Calculated properties

formula; functional; remark; result
an adatom of Cr on free-standing monolayer 2H-WS2; r2SCAN+rVV10; not checked against measurements; neutral defect formation energy referenced to bcc Cr 2.70 eV
interstitial W atom inside a free-standing 2H-WSe₂ monolayer at +4% biaxial strain; HSE06; not checked against measurements; "neutral defect formation energy referenced to bcc W 3.07 eV; defect formation energy in the neutral charge state, W-rich limit 3.07 eV; defect formation energy in the neutral charge state, Se-rich limit 4.87 eV"
Ga on Se's site in free-standing monolayer 2H-MoSe2; rev-vdW-DF2; not checked against measurements; formation energy in the 0 charge state from solid Ga and solid Se 3.09 eV
Pb atom occupying the B lattice site of a freestanding h-BN single layer; r2SCAN+rVV10; "depends on the cell's size; not checked against measurements"; formation energy when neutral (from fcc Pb and α-B) 6.83 eV
N on S's site beside N on S's site in the same plane in free-standing monolayer 2H-MoS2; r2SCAN+rVV10; not checked against measurements; E_form (neutral) relative to the isolated N₂ molecule and α-S 3.58 eV
SH at an tellurium site in freestanding monolayer 2H-MoTe₂; rev-vdW-DF2; "a lower bound, as the guest's own compounds aren't counted; not checked against measurements"; "formation energy when neutral (Mo-rich, with S from α-S and H from H2 gas) -0.40 eV; formation energy when neutral (Te-rich, with S from α-S and H from H2 gas) -0.14 eV"
free-standing SnO monolayer with S at the O site; rev-vdW-DF2; not checked against measurements; formation energy when neutral (from α-S and O2 gas) 2.46 eV
Zr-site Nb in free-standing 1T-ZrSe₂ single layer; r2SCAN+rVV10; "a lower bound, as the guest's own compounds aren't counted; not checked against measurements"; "E_f (q = 0, Zr-rich, μ_Nb = μ(bcc Nb)) 2.32 eV; E_f (q = 0, Se-rich, μ_Nb = μ(bcc Nb)) -2.16 eV"